HgO (space group P6_3mc, no. 186); MACE-MPA-0 (machine-learned potential) (remark: doubtful: it relaxed to a cell whose proportions differ from the given one's by over 8%); E_f -0.3 eV/atom; vs observed: HgO (red, Pnma): formation enthalpy = -90.8 kJ/mol (298.15 K)
Pt5SSe4Te5 (space group P3m1); r2SCAN+D3(BJ); E_f -0.4 eV/atom
LuSe2 (space group Pma2); vdW-DF-cx (remark: doubtful: it includes the strain energy of another functional's geometry); E_f -1.6 eV/atom
Mg6SnAl (space group P4/mmm, no. 123); hybrid DFT (HSE06); E_f -0.1 eV/atom
RuGe2 (space group P4/mmm); SCAN (remark: doubtful: it includes the strain energy of another functional's geometry); E_f -0.2 eV/atom
Re3S4Se2 (space group P3m1); PET-OMAD-S (machine-learned potential) (remark: doubtful: it includes the strain energy of another functional's geometry); E_f -0.2 eV/atom
TiReSe4 (space group P-3m1, no. 164); rev-vdW-DF2; E_f -0.6 eV/atom
WRu5Si4 (space group P4/mmm, no. 123); hybrid DFT (HSE06); E_f -0.7 eV/atom
CsMnBiCl6 (space group P312); PET-OMat-S (machine-learned potential); E_f -1.5 eV/atom
Au3Li4 (space group Immm, no. 71); DFT (PBEsol); E_f -0.5 eV/atom
Sr4CaCd (space group P4/mmm, no. 123); r2SCAN+D3(BJ); E_f -0.1 eV/atom
Fe2S3 (space group P-31c, no. 163); BLYP (remark: doubtful: it includes the strain energy of another functional's geometry); E_f -0.3 eV/atom